DFT results

Ag6AlSn [Pmm2], neutral vacant Ag site (site 3 of 4), 32-atom cell / DFT-PBE / DOS within ~0.4 eV of E_F 0.307 states/eV per atom
VMo3Te2S6 [Pm] / r²SCAN+D3(BJ) / DOS within ~0.4 eV of E_F 0.343 states/eV per atom / E_mix (ref. VMo3Te8 and VMo3S8, both Pm) -40.85 meV/atom
CoNiAl2 [P2/m], Pd substituting for Ni, 1 in 8 / DFT-PBEsol / DOS within ~0.4 eV of E_F 0.727 states/eV per atom / degree of spin polarisation around E_F -28.42 % / cell spin magnetic moment 5.39 μ_B / largest atomic spin magnetic moment 0.623 μ_B
GaAl5N5P [P3m1], Cd at the Al position (site 2 of 5), 1 in 15 / DFT (LDA) / DOS within ~0.4 eV of E_F 0.029 states/eV per atom
TaNb2CN2 [Immm], neutral Nb vacancy, 30-atom cell / DFT-PBEsol / DOS within ~0.4 eV of E_F 0.364 states/eV per atom
TiMo3CN3 [P3m1] / AM05 / DOS within ~0.4 eV of E_F 0.470 states/eV per atom / degree of spin polarisation around E_F -2.97 % / largest atomic spin magnetic moment 0.231 μ_B
SrLiFeO3 [P2/m], F at the O position (site 4 of 4), 8.33% F / DFT-PBEsol / DOS within ~0.4 eV of E_F 0.298 states/eV per atom / degree of spin polarisation around E_F -92.08 % / cell spin magnetic moment 11 μ_B / largest atomic spin magnetic moment 2.408 μ_B
L10 AuCu [P4/mmm] / revPBE / DOS within ~0.4 eV of E_F 0.286 states/eV per atom
Ti2ZrSe4Te2 [C2/m] / r²SCAN+D3(BJ) / DOS within ~0.4 eV of E_F 0.274 states/eV per atom
TaSiC2 [P63mc], neutral vacant Si site, 32-atom cell / DFT-PBEsol / DOS within ~0.4 eV of E_F 0.342 states/eV per atom
YZrCl2, neutral Cl vacancy (next to 3 Y) in a sheet, 36-atom cell / DFT-r2SCAN (remark: doubtful) / DOS within ~0.4 eV of E_F 0.552 states/eV per atom
MnFeTi4O8 [F-43m] / DFT-PBEsol / DOS within ~0.4 eV of E_F 0.631 states/eV per atom / degree of spin polarisation around E_F -39.10 % / largest atomic spin magnetic moment 4.165 μ_B / E_mix (ref. MnTi2O4 and FeTi2O4, both Fd-3m) -2.445 meV/atom
CsCl-type SiRu [Pm-3m], Hf at the Si position, 1 in 16 / DFT-PBEsol / DOS within ~0.4 eV of E_F 0.177 states/eV per atom
Pt [Fm-3m], Au substituting for Pt, 1 in 27 / WC (remark: doubtful) / DOS within ~0.4 eV of E_F 1.456 states/eV per atom
ZrTe2 [P-3m1], under -0.75% of biaxial strain in the (0001) plane / DFT-PBEsol / DOS within ~0.4 eV of E_F 0.368 states/eV per atom
Pd2Si [P31m], Al at the Si position (site 2 of 2), 1 in 9 / DFT-PBEsol / DOS within ~0.4 eV of E_F 0.255 states/eV per atom
Si7C [P-43m], N at the Si position (next to 1 C), 1 in 28 / DFT-PBEsol / DOS within ~0.4 eV of E_F 0.143 states/eV per atom
TiIrO4 [Cmmm], F at the O position (next to 2 Ir and 1 Ti), 1 in 16 / DFT-r2SCAN / DOS within ~0.4 eV of E_F 0.306 states/eV per atom
ZrCo6Ge6 [P-31m], Pb substituting for Ge (site 3 of 3), 1 in 18 / DFT-PBE / DOS within ~0.4 eV of E_F 0.774 states/eV per atom
WMoC2 [Pmm2] / DFT-PBE / DOS within ~0.4 eV of E_F 0.190 states/eV per atom
HfWTi2O8 [Cmm2] / DFT (LDA) / DOS within ~0.4 eV of E_F 0.501 states/eV per atom / degree of spin polarisation around E_F 8.09 % / largest atomic spin magnetic moment 0.194 μ_B
TaNbSi2C4 [P3m1], Bi at the Si position (site 1 of 2), 1 in 8 / DFT-PBEsol / DOS within ~0.4 eV of E_F 0.356 states/eV per atom
Pt4Au [C2/m] / DFT-PBE (remark: doubtful) / DOS within ~0.4 eV of E_F 1.259 states/eV per atom
Pb3SiGe2Sn2 [Fmm2] / PW91 / DOS within ~0.4 eV of E_F 0.146 states/eV per atom
TaNbWC3 [I4mm] / DFT-PBEsol / DOS within ~0.4 eV of E_F 0.364 states/eV per atom
MnFeNi [P3m1] / revPBE / DOS within ~0.4 eV of E_F 1.376 states/eV per atom
LuFeAlO4 [Cm] / DFT-r2SCAN (remark: doubtful) / DOS within ~0.4 eV of E_F 0.255 states/eV per atom / degree of spin polarisation around E_F -99.41 %
HfTa4C5 [C2/m] / r²SCAN+rVV10 / DOS within ~0.4 eV of E_F 0.264 states/eV per atom
TaW3S8 [P-6m2] / DFT-PBEsol / DOS within ~0.4 eV of E_F 0.174 states/eV per atom
TaMo5 [Cmmm] / DFT-PBE / DOS within ~0.4 eV of E_F 0.549 states/eV per atom
Ca3Au3PSb2 [P-6], S substituting for Sb (next to 6 Au and 3 Ca), 16.7% S / DFT (LDA) / DOS within ~0.4 eV of E_F 0.151 states/eV per atom
HfWO4 [P21/c] / DFT-PBEsol / DOS within ~0.4 eV of E_F 0.534 states/eV per atom